Calculated properties

[r²SCAN+rVV10+SOC] SrLaAu2P2 (P-3m1), ε_[11-20] = -2.4%, uniaxial: density of states within about 0.2 eV of the Fermi level = 0.327 states/eV per atom, energy relative to the unstrained cell = 5.927 meV/atom, uniaxial stress, positive in tension = -3.547 GPa
[LAK] distrontium cuprate (Immm): density of states within about 0.2 eV of the Fermi level = 0.115 states/eV per atom
[optPBE-vdW] YLuHgO2 (I4mm), in the unit cell of YLuAgO2: density of states within about 0.2 eV of the Fermi level = 0.222 states/eV per atom
[optB86b-vdW] TaZrC (P31m): density of states within about 0.2 eV of the Fermi level = 0.703 states/eV per atom
[r²SCAN+SOC] Zr2Mg (I4/mmm), in the unit cell of Zr2Cd: density of states within about 0.2 eV of the Fermi level = 0.908 states/eV per atom, mean Fermi velocity = 3.094 10⁵ m/s
[LDA] molybdenum monocarbide (Cmcm), 8 GPa: density of states within about 0.2 eV of the Fermi level = 0.459 states/eV per atom, mean Fermi velocity = 6.106 10⁵ m/s
[HSE06] Zr2PdIrCu2In2 (P-4m2): density of states within about 0.2 eV of the Fermi level = 0.406 states/eV per atom
[SG4] BaZn4Ge2Si (P4/mmm): density of states within about 0.2 eV of the Fermi level = 0.241 states/eV per atom
[r2SCAN] HfFeIrIn (F-43m), +2.4% (110) biaxial strain: density of states within about 0.2 eV of the Fermi level = 0.214 states/eV per atom, mean Fermi velocity = 2.021 10⁵ m/s, energy relative to the unstrained cell = 20.54 meV/atom, mean in-plane stress, positive in tension = 8.139 GPa
[HISS] Au2CrO2 (P-3m1), -0.5% (0001) biaxial strain (remark: doubtful): density of states within about 0.2 eV of the Fermi level = 0.157 states/eV per atom
[BLYP] MnIr2Ga (P4/mmm): density of states within about 0.2 eV of the Fermi level = 0.476 states/eV per atom, spin polarisation near the Fermi level = 93.30 %, largest spin moment on one atom = 3.349 μB
[AM05] Ir2Cu2Ni (R-3m), in the unit cell of Ir2Cu2Pd: density of states within about 0.2 eV of the Fermi level = 0.970 states/eV per atom, spin polarisation near the Fermi level = -12.50 %, largest spin moment on one atom = 0.262 μB